Formula, Space group, Functional, Result
Ni-In-Sn compound NiInSn, I4/mmm, DFT-HSE06, single-crystal elastic constant C33 209.7 GPa; single-crystal elastic constant C44 42.18 GPa; Poisson's ratio (Voigt–Reuss–Hill average) 0.282; aggregate compressional wave velocity VP 4.242 km s⁻¹; transverse sound velocity vt of the polycrystalline aggregate 2.338 km s⁻¹; θD from elastic constants 289.4 K
NbNi2Si2 (niobium nickel silicide), I4/mmm, DFT-HSE06, single-crystal elastic constant C33 340.7 GPa; single-crystal elastic constant C44 100.1 GPa; Poisson's ratio (Voigt–Reuss–Hill average) 0.304; aggregate compressional wave velocity VP 6.972 km s⁻¹; transverse sound velocity vt of the polycrystalline aggregate 3.701 km s⁻¹; θD from elastic constants 528.4 K
FrCdCl3 (francium cadmium chloride), P63/mmc, DFT-PBEsol, single-crystal elastic constant C33 37.79 GPa; single-crystal elastic constant C44 0.81 GPa; Poisson's ratio (Voigt–Reuss–Hill average) 0.368
CsInW2O8 (cesium indium tungsten oxide), P-3m1, DFT-PBEsol, single-crystal elastic constant C33 22.70 GPa; single-crystal elastic constant C44 12.98 GPa; Poisson's ratio (Voigt–Reuss–Hill average) 0.253; aggregate compressional wave velocity VP 3.061 km s⁻¹; transverse sound velocity vt of the polycrystalline aggregate 1.760 km s⁻¹; θD from elastic constants 213.4 K
Hf-Zr-Au compound HfZr4Au, P4/mmm, DFT-PBEsol, single-crystal elastic constant C33 145.9 GPa; single-crystal elastic constant C44 61.58 GPa; Poisson's ratio (Voigt–Reuss–Hill average) 0.340; aggregate compressional wave velocity VP 4.131 km s⁻¹; transverse sound velocity vt of the polycrystalline aggregate 2.036 km s⁻¹; θD from elastic constants 246.2 K
Nb-Ru-Mo compound Nb3RuMo4, P4/mmm, DFT-HSE06, single-crystal elastic constant C33 407.7 GPa; single-crystal elastic constant C44 64.48 GPa; Poisson's ratio (Voigt–Reuss–Hill average) 0.358; aggregate compressional wave velocity VP 5.986 km s⁻¹; transverse sound velocity vt of the polycrystalline aggregate 2.817 km s⁻¹; θD from elastic constants 374.8 K
Zr-Pd-Au compound Zr4PdAu, I422, DFT-PBEsol, single-crystal elastic constant C33 219.1 GPa; single-crystal elastic constant C44 35.13 GPa; Poisson's ratio (Voigt–Reuss–Hill average) 0.400; aggregate compressional wave velocity VP 4.346 km s⁻¹; transverse sound velocity vt of the polycrystalline aggregate 1.773 km s⁻¹; θD from elastic constants 220.1 K
Hf4AgCu, P4/mmm, DFT-PBEsol, single-crystal elastic constant C33 167.8 GPa; single-crystal elastic constant C44 77.13 GPa; Poisson's ratio (Voigt–Reuss–Hill average) 0.303; aggregate compressional wave velocity VP 3.983 km s⁻¹; transverse sound velocity vt of the polycrystalline aggregate 2.118 km s⁻¹; θD from elastic constants 264.0 K
W-Mo-Pt compound W2MoPt, P4/mmm, DFT-PBEsol, "single-crystal elastic constant C33 415.2 GPa; single-crystal elastic constant C44 188.8 GPa; ħω_p (directional average) 7.532 eV; in-plane Drude plasma frequency 7.641 eV; ωp ∥ c 7.311 eV; product of resistivity and electron mean free path, averaged over directions 5.855 10⁻¹⁶ Ω m²"
Lu4Au3Li, P4/mmm, DFT-HSE06, single-crystal elastic constant C33 89.27 GPa; single-crystal elastic constant C44 39.69 GPa; Poisson's ratio (Voigt–Reuss–Hill average) 0.269; aggregate compressional wave velocity VP 2.997 km s⁻¹; transverse sound velocity vt of the polycrystalline aggregate 1.685 km s⁻¹; θD from elastic constants 197.8 K
Ba-Ni-Li compound BaNi3Li2, P6/mmm, DFT-HSE06, single-crystal elastic constant C33 106.6 GPa; single-crystal elastic constant C44 17.47 GPa; Poisson's ratio (Voigt–Reuss–Hill average) 0.310; aggregate compressional wave velocity VP 3.916 km s⁻¹; transverse sound velocity vt of the polycrystalline aggregate 2.053 km s⁻¹; θD from elastic constants 272.8 K
GeSiC2, R3m, DFT-PBEsol, single-crystal elastic constant C33 491.3 GPa; single-crystal elastic constant C44 146.9 GPa; Poisson's ratio (Voigt–Reuss–Hill average) 0.177; empirically estimated Vickers hardness 25.28 GPa; aggregate compressional wave velocity VP 9.564 km s⁻¹; transverse sound velocity vt of the polycrystalline aggregate 5.993 km s⁻¹